When In4BNP4 (space group R3m) is calculated with HSE06 (remark: doubtful: it includes the strain energy of another functional's geometry), the enthalpy of formation is 0.06 eV per atom.

We ran HSE06 on Ca2ZnSb2 (space group C2/m) and found that its enthalpy of formation is -0.80 eV per atom.

When NaAlSiSe4 (space group I-4) is calculated with r²SCAN, the enthalpy of formation is -0.92 eV per atom.

We ran PBEsol on NiAs-type CrTe (space group P63/mmc) and found that its enthalpy of formation is 0.05 eV per atom.

We ran BEEF-vdW on RhCo7 (space group P-6m2) (remark: doubtful: it includes the strain energy of another functional's geometry) and found that its enthalpy of formation is 0.02 eV per atom.

When Sn2SiC (space group R3m) is calculated with HSE06, the enthalpy of formation is 0.52 eV per atom.

When Sb2InSn (space group Cmmm) is calculated with PBEsol, the enthalpy of formation is -0.02 eV per atom.

We ran r²SCAN on Ti3TaNb2GeSi2 (space group Ima2) and found that its enthalpy of formation is -0.67 eV per atom.

We ran HSE06 on KScIn2Br6 (space group R3) (R3 atomic arrangement with 70% mixed pairs) and found that its enthalpy of formation is -1.49 eV per atom.

When La8Pd2Ag (space group C2/m) is calculated with r²SCAN, the enthalpy of formation is -0.37 eV per atom.

We ran LDA on Sr3PtAl2InSb2 (space group Amm2) (remark: doubtful: it includes the strain energy of another functional's geometry) and found that its enthalpy of formation is -0.80 eV per atom.

We ran optB88-vdW on GaIn3N2Sb2 (space group Pm) (remark: doubtful: it includes the strain energy of another functional's geometry) and found that its enthalpy of formation is -0.02 eV per atom.